First-principles data

Q: What does PW91 give for a sheet of GeS?
A: The calculated band gap is 1.75 eV.